First-principles data

FeGeP in Pmn21; r²SCAN; net magnetization: 0.0 μB per atom
Hf3Ir3BeSi2 in P-62m; r²SCAN; net magnetization: 0.0 μB per atom
CrVBr$_{4}$ in C2/c; r2SCAN+U+rVV10; net magnetization: 0.0 μB per atom
Ba$_{3}$Bi$_{2}$O$_{6}$ in I4/mmm; r²SCAN; net magnetization: 0.0 μB per atom
SrB$_{2}$O$_{3}$F$_{2}$ in P6$_{3}$cm; HSE; net magnetization: 0.0 μB per atom
LiAgF$_{4}$ in I4/mcm; r2SCAN+rVV10; net magnetization: 0.0 μB per atom
TiTe3 in P21/m; rev-vdW-DF2; net magnetization: 0.0 μB per atom
NH$_{4}$HPI$_{3}$ in P$\bar{1}$; r2SCAN+D4; net magnetization: 0.0 μB per atom